Calculated properties

According to ωB97X-D3(BJ), the gas-phase reaction of Sb(N(CH3)2)3 with Si2H6 to form Sb(N(CH3)2)2(SiH3) and SiH3N(CH3)2 has a bond length r(Sb–N) (reactant 1, reacting bond) of 2.01 Å, a Mayer's bond order for the reacting antimony-nitrogen bond in the first-listed reactant of 0.89, a Hirshfeld partial charge on the Sb atom of the first reactant of 0.45 e, a silicon-silicon internuclear separation in the reacting bond of the second reactant of 2.33 Å, a Mayer bond order of the reacting Si–Si bond in the second reactant of 0.95 and a q(Si) (Hirshfeld, reacting atom of reactant 2) of 0.2 e.